[PW6B95-D3(BJ)//ωB97X-D3(BJ)] product complex for WCl5 + Si(NH2)4 → W(NH2)Cl4 + SiCl(NH2)3 in the gas phase, doublet; second reactant: a molecular model of an amino group; surface modeled: silicon nitride (remark: not checked against measurements; strong spin-orbit coupling is left out): H − H(separated reactants) at 298 K = -142.8 kJ mol⁻¹
[PBE0-D3(BJ)//ωB97X-D3(BJ)] the product complex of the gas-phase silylation InCl3 + Si2H6 → In(SiH3)Cl2 + SiH3Cl, singlet (remark: not checked against measurements): H − H(separated reactants) at 298 K = -66.3 kJ mol⁻¹
[ωB97M-V//ωB97X-D3(BJ)] prereaction complex for MoOF4(g) + SiH(NH2)3(g) → MoH(O)F3(g) + SiF(NH2)3(g), singlet; second reactant: a molecular model of a hydride on nitride; surface modeled: silicon nitride (remark: not checked against measurements): H − H(separated reactants) at 298 K = -92.0 kJ mol⁻¹
[r²SCAN-D4//ωB97X-D3(BJ)] product complex of the gas-phase silylation Ru(Me-amd)2(CO)2 + SiH4 → Ru(Me-amd)(SiH3)(CO)2 + HMe-amd, singlet; HMe-amd: N,N'-dimethylacetamidine, Me-amd: N,N'-dimethylacetamidinate (remark: not checked against measurements): H − H(separated reactants) at 298 K = -91.7 kJ mol⁻¹
[PBE0-D3(BJ)//ωB97X-D3(BJ)] intermediate along the SiH3N(CH3)2 + SiHCl3 → SiH3SiCl3 + HN(CH3)2 silylation pathway in the gas phase, spin singlet, having only the reactant's Si-N and the product's H-N among the reacting bonds (remark: not checked against measurements): H − H(separated reactants) at 298 K = 79.2 kJ mol⁻¹
[PW6B95-D3(BJ)//ωB97X-D3(BJ)] precursor complex for the gas-phase ZrCl4 + SiF2 → Zr(SiClF2)Cl3 insertion, S = 0 (remark: not checked against measurements): H − H(separated reactants) at 298 K = -37.0 kJ mol⁻¹
[ωB97M-V//ωB97X-D3(BJ)] an intermediate of the gas-phase oxidative addition Cu(hfac) + Si2H6 → Cu(SiH3)2(hfac), singlet, with both the old and the new bonds; hfac: hexafluoroacetylacetonate (remark: not checked against measurements): H − H(separated reactants) at 298 K = -89.6 kJ mol⁻¹
[ωB97M-V//ωB97X-D3(BJ)] gas-phase complex formed between Al(CH3)3 and SiH(OSiH3)3 before they react to yield Al(Si(OSiH3)3)(CH3)2 and CH4, singlet; second reactant: a molecular model of a hydride; surface modeled: silica (remark: not checked against measurements): H − H(separated reactants) at 298 K = -60.1 kJ mol⁻¹